crystal & case & method & remark & result \\
\hline
tetragonal rutile tin dioxide & $\mathrm{In_{Sn}}$–$\mathrm{Sb_{Sn}}$, spin-1/2 center with charge +1, near-Cs symmetry & PBEsol on HSE06 geometries & - & total net spin on indium atoms 0.00 electrons; total net spin on oxygen atoms 1.03 electrons; total net spin on antimony atoms 0.00 electrons; total net spin on tin atoms -0.03 electrons \\
zinc-blende indium phosphide & $\mathrm{P_{In}}$–$\mathrm{P_{In}}$, charge state -1, total spin 1/2, approximate point group C1 & r²SCAN on HSE06 geometries & this charge is never the stable one & total net spin on indium atoms 0.21 electrons; total net spin on phosphorus atoms 0.79 electrons \\